Task: estimate the DFT (r2SCAN) result for the (02-21) surface of trigonal calcium orthogermanate (space group P-3m1) (remark: may be polar).
Answer: surface energy 1.19 J/m²

Q: What does r2SCANh give for tetragonal barium peroxide (space group I4/mmm)?
A: The static εr is 13.4.
When BaO2 (I4/mmm) is measured, the static permittivity is 10.7 (298 K, at 2 MHz).

Task: estimate the PBEsol, with the gap widened to HSE06's result for cubic Zn3CdSe4 (space group P-43m).
Answer: optical dielectric constant ε∞ with the gap opened to match HSE06 6.3 and total (electronic + ionic) dielectric constant with the gap shifted to that of HSE06 9.8

Q: What does hybrid DFT (HSE06) give for monoclinic Cu2CaSiTeSe3 (space group Cm)?
A: The calculated minimum direct band gap is 2.33 eV.

Task: estimate the hybrid DFT (HSE06) result for monoclinic Zn2TeO5 (space group C2/c).
Answer: calculated minimum direct band gap 3.27 eV

Q: What does PBEsol, harmonic give for monoclinic SnGe2O6 (space group C2/c)?
A: The lowest zone-centre optic phonon wavenumber calculated with PBEsol (negative when imaginary) is 58 cm^-1, the highest Γ-point phonon frequency without LO-TO splitting (PBEsol) is 940 cm^-1, the lowest phonon frequency at cell-doubling q-points (PBEsol, negative if imaginary) is 4 cm^-1, the PBEsol frequency of the most unstable phonon mode (negative, or 0 if no mode is unstable) is 0 cm^-1, the maximum lattice vibrational frequency at the PBEsol level is 960 cm^-1 and the PBEsol mean phonon frequency ⟨ω⟩ is 393 cm^-1.

Q: What does HSE06+D3 give for SrPbO2 (space group P21/m) (temperature: 300)?
A: The κL,c (300 K, BTE, HSE06) is 1.64 W/(m·K).

Task: estimate the r2SCAN+rVV10 result for the (001) surface of orthorhombic dicalcium silicide (space group Pnma).
Answer: E_vac − E_VBM 2.72 eV